Computed values

## RuO4/C54-TiSi2(001) adsorption system with a bare substrate, coverage 0.64 per nm², intact
rev-vdW-DF2 results
remark: not checked against measurements; partly dissociated, with a bond stretched by over 18%; the thin slab distorts; the surface is metastable, as it has a lower form; at best metastable, as a reacted form is lower in r2SCAN+rVV10; a bond of the surface opens
adsorption energy (negative if bound): -9.59 eV

## SiH3(NMe2) adsorbed on bare monoclinic HfO2(001), coverage 0.95 per nm², intact
ωB97M-V//r²SCAN+rVV10 results
remark: not checked against measurements; the surface is metastable, as it has a lower form; at best metastable, as a reacted form is lower in r2SCAN+rVV10; a bond of the surface opens
adsorption energy (negative if bound): -2.04 eV

## Ti(C5Me5)(OMe)3 adsorbed on α-cristobalite SiO2(101) with 4.9 single silanols per nm², coverage 0.61 per nm², intact
ωB97M-V//r²SCAN+rVV10 results
remark: the same calculation in r2SCAN+rVV10 missed its lab check
adsorption energy (negative if bound): -1.29 eV

## CH2 adsorbed on Si(100)-(2×1), with one OH and one H on each dimer, and every OH on the same side of the row, coverage 0.85 per nm², intact
r²SCAN+rVV10 results
remark: not checked against measurements; at best metastable, as a reacted form is lower in r2SCAN+rVV10; a bond of the surface opens
adsorption energy (negative if bound): -1.65 eV

## acetylacetone (Hacac) adsorbed on the Mo(321) surface, Hacac: acetylacetone (enol)
RPBE//rev-vdW-DF2 results
remark: the same calculation in rev-vdW-DF2 missed its lab check
adsorption energy (negative if bound): -1.40 eV
formation energy (against CH4(g), H2O(g) and H2(g)): 4.71 eV

## H2O adsorbed on the clean α-Al2O3(1-102) surface, coverage 0.82 per nm², intact
RPBE-D3//r²SCAN+rVV10 results
adsorption energy (negative if bound): -1.36 eV

## NH3 adsorbed on Ru(0001) precovered with 2.0 tmm per nm², 1.02 nm² cell, tmm: trimethylenemethane
rev-vdW-DF2 results
remark: this method missed its lab check on clean surfaces
adsorption energy (negative if bound): -0.87 eV
change in adsorption energy from the clean surface (positive if weaker): 0.32 eV

## NH2 adsorbed on TiN(111), with a full layer of NH in the places of the next N, coverage 1.08 per nm², intact
r²SCAN+rVV10 results
remark: not checked against measurements; an idealized termination; at best metastable, as a reacted form is lower in r2SCAN+rVV10; a bond of the surface opens
adsorption energy (negative if bound): -1.74 eV

## AlMe2Cl adsorbed on β-Si3N4(0001) with 6.0 Cl and 6.0 NH per nm², coverage 0.67 per nm², intact
HSE06-D3//r²SCAN+rVV10 results
remark: not checked against measurements; counts from the monomer, though the vapour can be largely dimers; at best metastable, as a reacted form is lower in r2SCAN+rVV10
adsorption energy (negative if bound): -0.51 eV